BInP₂ in P4̄m2, #115 by DFT (PBE) => elastic Debye temperature 450.7 K
BiSbSe2Te, sheet, two layers, parallel, Se over Te by r2SCAN+D3(BJ) => electron affinity 4.7 eV
WSeTe, sheet, two layers, turned 180°, Te over Se by vdW-DF-C09 (remark: doubtful) => ionization energy 5.5 eV
PbGeC₂ in P6₃mc, #186 by DFT (PBE) => density 8.196 g/cm³, mean distance to the nearest neighbour 2.066 Å, lattice constant a 3.501 Å, lattice constant c 11.60 Å, mean distance from Ge to its 4 nearest neighbours 2.075 Å
TiSiGe₂ in P4̄m2, #115, (2,2) superlattice by DFT (PBE) => formation energy 0.3 eV per atom
antimony telluride (Sb₂Te₃), 2D sheet by PBE+D3 => computed band gap 0.8 eV
PbHgTe₂, 2D sheet, bilayer, parallel stacking, Te over Hg by r2SCAN+D3(BJ) => lattice constant a 4.558 Å, mean distance to the nearest neighbour 2.890 Å, height between the outermost atoms 13.91 Å, spacing of the two layers' centres 8.568 Å
TiVCrN3 in P-3m1 by PET-OMat-S (machine-learned potential) => formation energy -1.1 eV per atom